crystal  space group  system  functional  remark  result  expt.
MoW3Se4Te4  No. 6  Ta at the W position (next to 4 Se, 2 Te and 2 W), 1 out of 6  rev-vdW-DF2  doubtful: it includes the strain energy of another functional's geometry  substitution energy E_sub -0.9 eV  -
NbTiC2  No. 166  -  r²SCAN  -  calculated energy gap 0.0 eV  -
Al3Rh  No. 187  -  MACE-MPA-0 (machine-learned potential)  -  atomic volume 15 Å³ per atom  -
rock-salt GeC  No. 225  N at the C position, 1 out of 16  optB86b-vdW  doubtful: it includes the strain energy of another functional's geometry  substitution energy E_sub -2.1 eV  -
GaScY2N4  No. 8  -  GGA-PBE  -  enthalpy of formation -1.2 eV atom⁻¹  -
BiNaF4  No. 166  -  SevenNet-0 (machine-learned potential)  -  compression modulus 46 GPa  -
RbReO4  C2/c  -  GGA-PBEsol  -  lattice parameter a 8.325 Å; length of lattice vector b 12.98 Å; c-axis length 5.887 Å  -
Si4CGe3  Amm2  neutral F interstitial, 32-atom cell, from the pure elements  PET-MAD-S 1.6 (machine-learned potential)  -  energy of formation -3.7 eV  -
beta-tin-type InSb(100)  No. 119  17.4 Å slab  GGA-PBE  -  E_vac − E_F 4.2 eV  InSb (zinc blende, F-43m): work function = 4.77 eV
dhcp Ag(0001)  -  11.7 Å slab  GGA-PBEsol  -  average nearest-neighbor distance ⟨d_NN⟩ 2.854 Å; film thickness t from the outermost nuclear positions 9.292 Å; shortest interatomic contact 2.853 Å  -
chalcopyrite AlCuS2  -  -  GGA-PBEsol  -  lattice parameter a 5.258 Å; c-axis length 10.46 Å  a = 5.323, c = 10.44 Å (chalcopyrite, 298 K)
RuNi  R-3m  -  SevenNet-0 (machine-learned potential)  -  atomic volume 13 Å³ per atom  -
wurtzite GaN(10-10)  No. 186  8.3 Å slab  MACE-MPA-0 (machine-learned potential)  -  surface energy 1.5 J/m2  -
MoV3O8  No. 71  -  WC  -  net magnetization 0.3 μB per atom  -
Al2MgSi2  No. 164  -  DFT-LDA  -  calculated energy gap 0.0 eV  -
Ga2PAs  Cm  Se substituting for As, under -0.75% of biaxial strain in the (11-20) plane ({110} on the underlying cubic axes), 25% Se  GGA-PBEsol  -  lattice parameter a 6.743 Å; length of lattice vector b 3.990 Å; c-axis length 6.745 Å; mean dopant–neighbour distance over the 4 closest atoms 2.523 Å; volume change per atom 1.315 %  -